Computed values

formula & space group & functional & shear modulus (Hill average) [GPa] & Young's modulus (Hill average) [GPa] & highest zone-centre vibration of the computed cell [cm⁻¹] & energy of mixing from CsYIn2Cl6 and CsYIn2Br6 in the R3 structure [meV/atom] & Poisson's ratio (Hill average) & longitudinal speed of sound in a polycrystal [km/s] \\
\hline
In$_{2}$YCsBr$_{3}$Cl$_{3}$ & #1 & HSE & 2.05 & 5.52 & 241.1 & -0.553 & 0.347 & 1.628 \\